First-principles data

Formula & Case & Theory & Remark & Result \\
\hline
bare, unpassivated amorphous Al$_{2}$O$_{3}$ & Si atom (bonded to 3 C and Cl) of intact adsorbed SiMe3Cl, coverage 0.90 per nm² & PBEsol ΔSCF on r2SCAN+rVV10 geometries & not checked against measurements; one small patch, and a learned potential made the glass; at best metastable, as a reacted form is lower & core-level shift (CLS) of Si 2p3/2 relative to the Si atom with 3 C and one Cl as nearest neighbors in the free Me3SiCl molecule 0.48 eV \\
(010)-oriented β-Ga$_{2}$O$_{3}$ with a hydroxylated surface (terminal OH: 5.8 × 10¹⁴ cm⁻², bridging OH: 5.8 × 10¹⁴ cm⁻²) & Si atom (in C3H9Si; bonded to 3 C, and to O of the surface) of reacted SiMe3Cl (split into C3H9Si (on O) and Cl (on Ga)), coverage 0.73 per nm² & HSE06 ΔSCF on r2SCAN+rVV10 geometries & not checked against measurements; other products may be lower & core-level shift (CLS) of Si 2p3/2 relative to the Si atom with 3 C and one Cl as nearest neighbors in the free Me3SiCl molecule -0.52 eV \\
bare TiN(100) surface & Si atom (in H2ISi; bonded to 2 H and I, and to Ti of the surface) of the adsorbed product of the step SiH2I2 → SiH2I* + I*, coverage 0.86 per nm² & RPBE ΔSCF on r2SCAN+rVV10 geometries & not checked against measurements; the program warned about the relaxation's electronic state; the product may have lower forms & E$_{B}$(Si 2p3/2) + Φ(adsorbate-free surface) − E$_{B}$(Si 2p3/2, Si bonded to 2 H and 2 I in SiH$_{2}$I$_{2}$ gas) -5.08 eV \\
α-cristobalite SiO$_{2}$(101) slab terminated by 2.4 Me3SiO and 2.4 OH groups per nm² of surface & Si atom (in Cl2Si; bonded to 2 Cl, and to C and Si of the surface) of reacted SiCl2 (turned into CH3Cl2Si (with CH3 from the slab, on Si)), coverage 0.61 per nm² & HSE06 ΔSCF on r2SCAN+rVV10 geometries & not checked against measurements; one of several forms of this termination; other products may be lower & ΔE$_{B}$(Si 2p3/2) relative to Si bound to 2 Cl in SiCl$_{2}$(g) -2.92 eV \\
adsorbate-free Mo(110) & Si atom (in CH3Si; bonded to C, and to 4 Mo of the surface) of reacted SiMeCl3 (split into CH3Si (on Mo) and 3 × Cl (on Mo)), coverage 0.89 per nm² & PBEsol ΔSCF on r2SCAN+rVV10 geometries & not checked against measurements; other products may be lower & core-level Si 2p3/2 binding-energy shift (relative to Si bonded to C and 3 Cl in gaseous SiMeCl3, after adding the adsorbate-free surface's work function) -5.30 eV \\
adsorbate-free Cu(100) & Si atom (in ClH2Si; bonded to 2 H and Cl, and to 2 Cu of the surface) of reacted SiH2Cl2 (split into ClH2Si (on Cu) and Cl (on Cu)), coverage 0.99 per nm² & PBEsol ΔSCF on r2SCAN+rVV10 geometries & not checked against measurements; other products may be lower & E$_{B}$(Si 2p3/2) + Φ(adsorbate-free surface) − E$_{B}$(Si 2p3/2, Si bonded to 2 H and 2 Cl in SiH$_{2}$Cl$_{2}$ gas) -3.63 eV \\
adsorbate-free Ta(110) & Si atom (in C4H12NSi; bonded to N and 2 C, and to 3 Ta of the surface) of reacted SiMe2(NMe2)2 (split into C4H12NSi (on Ta), C2H5N (on Ta) and H (on Ta)), coverage 0.81 per nm² & RPBE ΔSCF on r2SCAN+rVV10 geometries & not checked against measurements; other products may be lower & core-level Si 2p3/2 binding-energy shift (relative to Si bonded to 2 N and 2 C in gaseous SiMe2(NMe2)2, after adding the adsorbate-free surface's work function) -0.98 eV \\
bare Ge(100) in the p(2×2) buckled-dimer reconstruction & Si atom (bonded to O and 3 C) of intact adsorbed SiMe3(OMe), coverage 0.78 per nm² & PBEsol ΔSCF on r2SCAN+rVV10 geometries & not checked against measurements & core-level Si 2p3/2 binding-energy shift (relative to Si bonded to O and 3 C in gaseous SiMe3(OMe)) 0.12 eV \\
Si(100)-(2×1), with one F on each dimer atom & Si atom (in SiH4, which has no bond to the surface; bonded to 4 H) of reacted Si2H6 (split into H4Si (with no bond to the surface) and FH2Si (with F from the slab, on Si)), coverage 0.85 per nm² & PBEsol ΔSCF on r2SCAN+rVV10 geometries & not checked against measurements; other products may be lower & Si 2p3/2 core-level shift with respect to Si bound to 3 H and another Si in gaseous Si$_{2}$H$_{6}$ -0.17 eV \\
adsorbate-free Pt(111) & Si atom (bonded to 2 N and 2 C) of intact adsorbed SiMe2(NMe2)2, coverage 0.94 per nm² & RPBE ΔSCF on r2SCAN+rVV10 geometries & not checked against measurements & core-level Si 2p3/2 binding-energy shift (relative to Si bonded to 2 N and 2 C in gaseous SiMe2(NMe2)2, after adding the adsorbate-free surface's work function) 1.25 eV \\
adsorbate-free Rh(111) & Si atom (in Cl2Si; bonded to 2 Cl, and to 3 Rh of the surface) of reacted SiHCl3 (split into Cl2Si (on Rh), H (on Rh) and Cl (on Rh)), coverage 1.01 per nm² & PBEsol ΔSCF on r2SCAN+rVV10 geometries & not checked against measurements; other products may be lower & Si 2p3/2 CLS after adding the surface's pre-adsorption work function (ref. Si bonded to H and 3 Cl in SiHCl$_{3}$ gas) -3.67 eV \\